Simulation summary

Within vdW-DF, Pt2Pd2GeSi3 [Pm] ((001) plane strained biaxially by -1%) is found to have a mean density of states in a window of roughly ±0.2 eV centred on EF of 0.297 states/eV per atom.

TaVO5 [Pmn21] was studied in PBE, where its density equals 5.549 g/cm3, its average nearest-neighbor distance equals 1.796 Å, its length of lattice vector a equals 3.765 Å, its length of lattice vector b equals 3.964 Å, its cell parameter along the c axis equals 12.51 Å and its mean bond length between the V site and its 6 nearest neighbours equals 1.957 Å.

Within PBE+D3(BJ), InGaAlP3 [P3m1] (P3m1 chemical order, 17% hetero-pairs) (remark: doubtful: it includes the strain energy of another functional's geometry) is found to have a ΔHf of -0.35 eV atom⁻¹.

Within PBEsol, KLaC2O6 [Cm] (-1.5% biaxial strain in the (001) plane) is found to have a mean atomic volume of 13.2 Å^3/atom.